Calculated properties

Formula; System; Method; Remark; Full-layer coverage, until sites run out or further molecules gain over 0.5 eV less than the first [molecules per nm²]
hydroxylated α-cristobalite SiO2(101) (4.9 single silanols/nm²); inhibitor layer of (dimethylamino)trimethylsilane (bound by SiMe3(NMe2) + H* → SiC3H9* + C2H7N), in-plane cell area 1.63 nm²; optB88-vdW//r²SCAN+rVV10; r2SCAN+rVV10 missed its lab check on layers' densities and losses; 2.5